Simulation summary

orthorhombic Ag10LaSr (Pmmm, No. 47)
functional: r2SCAN
reflectance at 450 nm: 62 %
reflectance at 550 nm: 72 %
reflectance at 633 nm: 72 %
reflectance at 650 nm: 73 %

monoclinic MgO6TeZn2 (C2/c, No. 15)
functional: r2SCAN
elastic constant C11: 187 GPa
elastic constant C12: 124 GPa
elastic constant C13: 76.0 GPa
elastic constant C22: 218 GPa
elastic constant C23: 78.2 GPa
elastic constant C33: 85.1 GPa

tetragonal Ag2CrPd5 (I4/mmm, No. 139)
functional: r2SCAN
chromium 3d occupation number per atom: 4.8
band center ε_3d − E_F of occupied Cr states: -1.81 eV
palladium 4d occupation number per atom: 9.4
band center ε_4d − E_F of occupied Pd states: -2.49 eV
silver 4d occupation number per atom: 9.8
band center ε_4d − E_F of occupied Ag states: -4.38 eV

orthorhombic Ga7In2Sn (Cmmm, No. 65)
functional: r2SCAN
E_form: 0.13 eV/atom

Y12Co6Ga (Im-3)
functional: r2SCAN
magnetic moment: 0.06 μ_B/atom

monoclinic Mo4Ta2V3 (C2/m, No. 12)
functional: r2SCAN
ρλ along the worst axis: 9.76 ×10⁻¹⁶ Ω m²

La2Zn4AlGe3 (P-4m2)
functional: r2SCAN
mean interband ε″ (800–2500 nm): 39

monoclinic AuGe4Pt2 (C2/m, No. 12)
functional: r2SCAN
mean Bader basin volume V_Bader of Pt: 21.0 Å3
mean Bader basin volume V_Bader of Au: 22.9 Å3
mean Bader basin volume V_Bader of Ge: 16.1 Å3